{"formula": "SnDyLi(0001) surface", "sg": "P63mc", "case": "terminated by 3 Li over Sn", "xc": "DFT (r2SCAN)", "work function φ [eV]": 3.81}
{"formula": "Al7Au3Dy(01-12) surface", "sg": "R-3c", "case": "terminated by Al over Al and AuAl", "xc": "DFT (r2SCAN)", "work function φ [eV]": 3.99}
{"formula": "RhIr5B4", "sg": "C2/m", "case": "(001) surface, ending in half a plane of Ir over Ir and B", "xc": "DFT (r2SCAN)", "work function φ [eV]": 4.96}
{"formula": "Bi5ZnK6(010) surface", "sg": "Pmmn", "case": "terminated by K over Bi", "xc": "r²SCAN+rVV10", "work function φ [eV]": 2.02}
{"formula": "Cu5Sn2S7", "sg": "C2", "case": "(20-1) surface, ending in half a plane of Cu over S", "xc": "DFT (r2SCAN)", "work function φ [eV]": 5.49}
{"formula": "CmSi2(112) surface", "sg": "I41/amd", "case": "terminated by Si over Cm", "xc": "DFT (r2SCAN)", "work function φ [eV]": 4.04}
{"formula": "Zr4Sc5N10(010) surface", "sg": "C2/m", "case": "terminated by Zr4Sc5N10 over Zr4Sc5N10", "xc": "DFT (r2SCAN)", "work function φ [eV]": 2.84}
{"formula": "hcp rhenium(10-11) surface", "case": "terminated by Re over Re", "xc": "DFT (r2SCAN)", "work function φ [eV]": 4.99, "experimental value": "work function 5.25 eV ((10-11) face, clean, annealed below 800 K, first of two surface structures; flat facet may raise measured value, probe-hole field emission)"}
{"formula": "ZnAgSr(011) surface", "sg": "Imm2", "case": "terminated by Sr over Zn", "xc": "DFT (r2SCAN)", "work function φ [eV]": 2.47}
{"formula": "AlGaSbAs(0001) surface", "sg": "R3m", "case": "terminated by Ga over As", "xc": "r²SCAN+rVV10", "work function φ [eV]": 3.57}
{"formula": "Cu3Au-type Ir3Nb(100) surface", "case": "terminated by a half layer of Ir over NbIr", "xc": "DFT (r2SCAN)", "work function φ [eV]": 4.54}
{"formula": "La2MgZn4Ga3", "sg": "P-4m2", "case": "(001) surface, ending in half a plane of Zn over MgGa", "xc": "DFT (r2SCAN)", "work function φ [eV]": 3.96}
{"formula": "PdP3", "sg": "Im-3", "case": "(211) surface, ending in 2 Pd over P", "xc": "DFT (r2SCAN)", "work function φ [eV]": 4.59}
{"formula": "SnHgSe(110) surface", "sg": "Cmme", "case": "terminated by a half layer of SnSe over Hg", "xc": "r²SCAN+rVV10", "work function φ [eV]": 4.24}
{"formula": "CuRh2La2Ge3(001) surface", "sg": "Amm2", "case": "terminated by La over Ge and Cu", "xc": "DFT (r2SCAN)", "work function φ [eV]": 2.36}
{"formula": "Yb4As3(100) surface", "sg": "I-43d", "case": "terminated by As over 2 Yb", "xc": "r²SCAN+rVV10", "work function φ [eV]": 4.11}
{"formula": "FeBiO4(101) surface", "sg": "I41md", "case": "terminated by Bi over O and Fe", "xc": "DFT (r2SCAN)", "work function φ [eV]": 3.99}
{"formula": "Cu3AsSe4", "sg": "I-42m", "case": "(102) surface, ending in Cu3AsSe4 over Cu3AsSe4", "xc": "DFT (r2SCAN)", "work function φ [eV]": 5.36}
{"formula": "Mn2CoIn", "sg": "Imm2", "case": "(001) surface, ending in In over Mn", "xc": "DFT (r2SCAN)", "work function φ [eV]": 4.39}
{"formula": "NbSnSe2(10-11) surface", "sg": "P63/mmc", "case": "terminated by a half layer of Se over Se and Nb", "xc": "DFT (r2SCAN)", "work function φ [eV]": 4.40}
{"formula": "palladium monotelluride(10-10) surface", "sg": "R3m", "case": "terminated by Te (out of 3 Te) over 2 Pd", "xc": "DFT (r2SCAN)", "work function φ [eV]": 4.87}
{"formula": "Fe2USi2(101) surface", "sg": "I4/mmm", "case": "terminated by a half layer of U over Fe", "xc": "DFT (r2SCAN)", "work function φ [eV]": 3.21}
{"formula": "Zr4SrSe8(0001) surface", "sg": "R-3m", "case": "terminated by a half layer of Sr over 4 Se", "xc": "r²SCAN+rVV10", "work function φ [eV]": 2.50}
{"formula": "Al2BaSi2(101) surface", "sg": "Pnma", "case": "terminated by Al over Si, Si, Al and Si", "xc": "DFT (r2SCAN)", "work function φ [eV]": 4.26}